| formula | symmetry | functional | volume [Å³/atom] |
|---|---|---|---|
| monoclinic K2NaH3Cl6 | C2/m | HSE06 | 28.6 |